DFT results

* zinc-blende InAs, point defect Taᵢ: HSE06 (remark: this charge state isn't settled) distance from the Ta atom to its nearest neighbour, As (charge +4) 2.51 Å